PBE0@PBE run on MgO in Fm-3m, (110) surface, 6.0 Å film finished: CBM depth below vacuum = 2.08 eV; vs lab value: MgO (Fm-3m): electron affinity = 1 eV
hybrid DFT (HSE06) run on GaSeTeTl in P3m1, trigonal, atomically thin sheet, 2 layers thick (remark: doubtful) finished: CBM depth below vacuum = 4.78 eV
DFT (r2SCAN) run on GeSb2Se4, sheet, under +2.4% of biaxial strain in its plane (remark: doubtful) finished: CBM depth below vacuum = 5.94 eV
TPSS run on Bi2InS6Sb in Cm, monoclinic, atomically thin sheet, 2 layers thick (remark: doubtful) finished: CBM depth below vacuum = 5.17 eV
DFT (r2SCAN) run on CuPt-ordered GaAlAs2 in R3m, (11-20) surface, 4.1 Å film finished: CBM depth below vacuum = 3.65 eV
DFT (PBEsol) run on ordered AlP0.25As0.5Sb0.25 in Cm, monoclinic, (010) surface, d_slab = 6.1 Å finished: CBM depth below vacuum = 5.15 eV
DFT (r2SCAN) run on orthorhombic SbZn in Pbca, orthorhombic, (001) surface, d_slab = 4.0 Å finished: CBM depth below vacuum = 3.58 eV
DFT (LDA) run on theta-Al2O3, (100) surface, d_slab = 22.9 Å finished: CBM depth below vacuum = 2.81 eV; vs lab value: Al2O3 (amorphous): electron affinity = 3 eV
rev-vdW-DF2 run on FeC2N2Te2 in C2/m, sheet, 1 layer finished: CBM depth below vacuum = 3.66 eV
DFT (PBE) run on fcc H3La, (110) surface, d_slab = 7.8 Å finished: CBM depth below vacuum = 2.03 eV
r²SCAN+D3(BJ) run on As2Te3 in C2/m, monoclinic, atomically thin sheet, 2 layers thick finished: CBM depth below vacuum = 4.21 eV
HSE06@PBE run on O2Si, thin film exposing the (110) face, ~12 Å thick, outermost O replaced by S finished: CBM depth below vacuum = 3.62 eV
hybrid DFT (HSE06) run on AlAs3Ga2 in P3m1, trigonal, (11-20) surface, d_slab = 8.0 Å finished: CBM depth below vacuum = 3.86 eV
DFT (LDA) run on ordered In0.5Ga0.5As0.5Sb0.5 in R3m, rhombohedral, (11-20) surface, d_slab = 6.6 Å finished: CBM depth below vacuum = 4.54 eV
PW91 run on CGeSi2 in P3m1, trigonal, (11-20) surface, d_slab = 6.9 Å finished: CBM depth below vacuum = 4.34 eV
DFT (PBE) run on β-N4Sn3, (0001) surface, d_slab = 3.4 Å finished: CBM depth below vacuum = 4.46 eV
DFT (PBE) run on O4SiTi in Cmmm, orthorhombic, (100) surface, d_slab = 15.7 Å finished: CBM depth below vacuum = 6.57 eV
HSE06@PBE run on rock-salt YN in Fm-3m, (001) surface, 12.1 Å film finished: CBM depth below vacuum = 2.58 eV
DFT (PBEsol) run on chalcopyrite MgN2Si, (110) surface, d_slab = 4.9 Å finished: CBM depth below vacuum = 3.04 eV
DFT (r2SCAN) run on ordered Ga0.8Al0.2P0.4As0.6 in R3m, rhombohedral, (11-20) surface, d_slab = 7.9 Å finished: CBM depth below vacuum = 4.09 eV
DFT (r2SCAN) run on ordered Al0.5In0.5N in R-3m, rhombohedral, (11-20) surface, d_slab = 9.2 Å finished: CBM depth below vacuum = 4.42 eV
RPBE run on monoclinic HfO2 in P21/c, (010) surface, 10.4 Å film finished: CBM depth below vacuum = 1.85 eV; vs lab value: HfO2 (phase not stated): electron affinity = 2.5 eV
SCAN run on Ge4H, atomically thin sheet, bromine replacing the outermost hydrogen finished: CBM depth below vacuum = 5.27 eV
PBE+D3(BJ) run on BiClTe in P63mc, hexagonal, atomically thin sheet, number of layers: 1 (remark: doubtful) finished: CBM depth below vacuum = 4.97 eV